RhMg4Y (Pmma, No. 51) by r²SCAN => electric field gradient V_zz at Y 4.74 ×10²¹ V/m², electric field gradient asymmetry η at the yttrium nucleus 0.35, electric field gradient V_zz at Rh -5.14 ×10²¹ V/m², electric field gradient asymmetry η at the rhodium nucleus 0.98
SnGeS3 (P21/c, No. 14) by r2SCAN+rVV10 => electric field gradient V_zz at Sn -13.4 ×10²¹ V/m², electric field gradient asymmetry η at the tin nucleus 0.18, electric field gradient V_zz at Ge 3.03 ×10²¹ V/m², electric field gradient asymmetry η at the germanium nucleus 0.46, Ge quadrupolar coupling magnitude 14.3 MHz, max. NQR freq. (Ge) 2.35 MHz
Zn6PtMg2 (P-3m1, No. 164) by r²SCAN => electric field gradient V_zz at Mg 1.14 ×10²¹ V/m², electric field gradient asymmetry η at the magnesium nucleus 0.00, Mg quadrupolar coupling magnitude 5.48 MHz, max. NQR freq. (Mg) 1.64 MHz, electric field gradient V_zz at Zn -4.09 ×10²¹ V/m², electric field gradient asymmetry η at the zinc nucleus 0.86
WO3 (tungsten trioxide) (Pbcn, No. 60) by r²SCAN => electric field gradient V_zz at W 15.4 ×10²¹ V/m², electric field gradient asymmetry η at the tungsten nucleus 0.80
Hf8CaS16 (P-3m1, No. 164) by r2SCAN+rVV10 => electric field gradient V_zz at Ca -2.30 ×10²¹ V/m², electric field gradient asymmetry η at the calcium nucleus 0.00, Ca quadrupolar coupling magnitude 2.27 MHz, max. NQR freq. (Ca) 0.486 MHz
NiRh (C2/m) by r²SCAN => electric field gradient V_zz at Ni -1.49 ×10²¹ V/m², electric field gradient asymmetry η at the nickel nucleus 0.15, Ni quadrupolar coupling magnitude 5.85 MHz, max. NQR freq. (Ni) 2.94 MHz, electric field gradient V_zz at Rh -0.94 ×10²¹ V/m², electric field gradient asymmetry η at the rhodium nucleus 0.52
Ag2CoMg8 (Immm, No. 71) by r²SCAN => electric field gradient V_zz at Co 2.17 ×10²¹ V/m², electric field gradient asymmetry η at the cobalt nucleus 0.58, Co quadrupolar coupling magnitude 22.0 MHz, max. NQR freq. (Co) 4.56 MHz, electric field gradient V_zz at Ag 2.77 ×10²¹ V/m², electric field gradient asymmetry η at the silver nucleus 0.08
NiSbO9P2 (Pnma, No. 62) by r2SCAN+U => electric field gradient V_zz at Ni -4.03 ×10²¹ V/m², electric field gradient asymmetry η at the nickel nucleus 0.44, Ni quadrupolar coupling magnitude 15.8 MHz, max. NQR freq. (Ni) 8.15 MHz, electric field gradient V_zz at Sb -13.1 ×10²¹ V/m², electric field gradient asymmetry η at the antimony nucleus 0.20